crystal, symmetry, system, theory, remark, result
Si, "Fd-3m, #227", "tellurium on the silicon site at the undissociated screw dislocation, Burgers vector 1/2⟨110⟩, line along ⟨110⟩, core structure: glide set, reconstructed with a double period, one defect per 15.4 Å of line", r2SCAN, not checked against measurements, "charge transition level ε(+1/0) at the dislocation core, relative to the bulk VBM 0.33 eV; Fermi level above the bulk VBM at which the defect in the bulk changes between charge states +2 and +1 0.42 eV; Fermi level above the bulk VBM at which the defect in the bulk changes between charge states +1 and 0 0.67 eV"
HfO4Zr, "P21, #4", "cadmium-on-hafnium substitution, alloy with ordered site occupancies", r2SCAN with HSE06 band edges, a charge may not be stable; such peaks were too low in GaN, peak emission energy Eem for electron capture at charge -1 (if radiative) 4.05 eV